Within DFT (PBEsol), off-center substitutional Cl at the Cu site in Al₃Cu₂ in P3̄m1, no. 164 (remark: not checked against measurements; a lower pair with a displaced host atom isn't counted; only metastable, as the same atoms are lower as a pair) is found to have a ΔE_f relative to the most stable Cl site (Cu-rich limit set by E_f = 0 for a native defect) of 0.14 eV.

Within LAK with a full core hole on r2SCAN geometries, an O atom (neighbours Ga at 1.87 Å (which has 4 O), Ga at 1.90 Å (3 O), Zn at 2.05 Å (4 O); 2.06 Å from the defect) at an O vacancy (charge 0; the missing O was bonded to 2 Ga and 1 Zn; nearest metals Ga at 1.4 Å, Zn at 1.9 Å, Ga at 2.0 Å, Ga at 3.3 Å and Ga at 3.4 Å) in a-GaZnO (Ga:Zn = 1:1) (1 eV broadening, energy scale calibrated to ZnO's measured peak) (remark: such values missed their lab check; a learned potential made the glass) is found to have an O K-edge onset energy (σ = 0.25 Mb) of 531.57 eV, a centre of gravity of the oxygen K-edge X-ray absorption spectrum over 528–548 eV of 538.49 eV, a location of the 1st of 2 maxima in the O K-edge absorption cross-section of 534.7 eV and an energy of the 2nd of 2 peaks in the O K-edge XANES of 547.1 eV.

Within r2SCAN+rVV10, the removal of one surface atom as Nb(g) on bare Nb(110) following sulfur adsorption, 13.0 × 10¹⁴ cm⁻² S added (0.92 nm² cell) (remark: not checked against measurements; a rebuilt layer, which a real surface needn't reach; an upper bound) is found to have a ΔE_removal at the most favorable site found, with any ligands drawn from the surface of 7.87 eV.

He trapped at a vacancy of Al in OsAl in Pm-3m (He next to 7 Al and 7 Os, one Os atom moved from its own site to a site of Al) was studied in PBEsol on rescaled r2SCAN geometries (remark: not checked against measurements; the lone vacancy reconstructs, with one Os atom moved from its own site to a site of Al), where its vacancy trapping energy of interstitial helium neglecting zero-point energy (positive when trapping is favorable) equals 3.24 eV and its energy released when the vacancy captures an interstitial He atom (positive if exothermic, with r²SCAN zero-point correction) equals 3.25 eV.

Within rev-vdW-DF2, CHC(C)CH(O)CC* → CHC(C)CHO* + C2* on Ir(100) (remark: this method missed its lab check) is found to have an activation energy (E_a) relative to the adsorbed reactant state of 0.41 eV.

A C atom (bonded to 3 H and C; 2.7 Å above the adsorbate-free surface's top heavy atom) of intact adsorbed GaEt3 on (0001) face of beta-Si₃N₄ bearing 6.0 OH and 6.0 NH species per square nanometre (coverage 0.67 per nm²) was studied in r2SCAN on r2SCAN+rVV10 geometries (remark: the surface is metastable, as it has a lower form), where its ground-state Bader charge of C equals 0.00 e, its Bader charge on C in the core-hole state, including the charge of the hole equals -1.08 e and its gain in QTAIM electron population of the adsorbate due to the core hole (exaggerates the charge transfer) equals 0.05.

Within DD-PBE0, the fluorine-on-oxygen substitutional defect in InGaZnO₄ (amorphous, 3 K/ps cooling) (at an O site originally bonded to Zn at 1.99 Å, In at 2.03 Å, In at 2.05 Å) (remark: a learned potential made the glass; not checked against measurements; one site in one model) is found to have a Fermi level, counted upwards from the conduction band minimum, at which the ion takes two electrons and parts into a neutral O vacancy and a distant ion (charge +1) of -0.11 eV.

Within r2SCAN+rVV10 on r2SCAN geometries, the recoil ejection of O from the surface of amorphous HfO2 with 6.7 OH per nm² (kick along the outward normal to the O atom, which has 3 O-Hf bonds to the surface and lies 3.17 Å below the highest atom, 1.19 nm² cell at 0 K) (remark: not checked against measurements; a learned potential made the glass) is found to have an E_removal (neutral O to infinite separation, unrelaxed) of 9.89 eV.

He at a vacancy trap on the Ni sublattice of AlNi in Pm3̄m, no. 221 (He next to 8 Al and 6 Ni, including the vacancy's formation, He taken from He gas, removed Ni referred to the pure element) was studied in r2SCAN+rVV10 on rescaled r2SCAN geometries (remark: not checked against measurements), where its E_sol (no ZPE) equals 3.06 eV and its heat of solution with the ZPE correction calculated in r2SCAN equals 3.15 eV.

polar orthorhombic (Pca21) HfO2 with Ho on 12.5% of the cation sites and compensating vacancies on 3.12% of the O sites (stress-free, one quasi-random Hf28Ho4O62 cell, single domain, axis 1 the long one and 3 along the polarization as counted from fluorite) was studied in r2SCAN+rVV10 (remark: not checked against measurements), where its elastic tensor component C11 equals 348 GPa, its elastic tensor component C22 equals 388 GPa, its elastic tensor component C33 equals 391 GPa, its elastic tensor component C23 equals 134 GPa, its elastic tensor component C13 equals 117 GPa and its elastic tensor component C12 equals 151 GPa.

A S dopant on an O site (SO) in quartz (SiO₂) in P3₂21, no. 154 (charge +1, C1 symmetry, atom: the defect's S, with 2 Si as neighbours) was studied in DFT (r2SCAN), where its ω_E (stiffest axis, all other atoms clamped) equals 397 cm-1, its second-highest vibrational wavenumber from the single-atom partial Hessian (all other atoms frozen) equals 320 cm-1 and its lowest vibrational wavenumber from the single-atom partial Hessian (all other atoms frozen) equals 163 cm-1.

gaseous Zr(SiCl3)Cl3 (name: trichloro(trichlorosilyl)zirconium) was studied in binary-encounter-Bethe (BEB) theory on G0W0 levels//ωB97X-D3(BJ) (remark: not checked against measurements), where its total electron-impact ionization cross section at 70 eV equals 27.1 Å², its total electron-impact ionization cross section at 100 eV equals 25.8 Å², its total electron-impact ionization cross section at 200 eV equals 19.9 Å², its total electron-impact ionization cross section at 500 eV equals 11.3 Å² and its total electron-impact ionization cross section at 1000 eV equals 6.78 Å².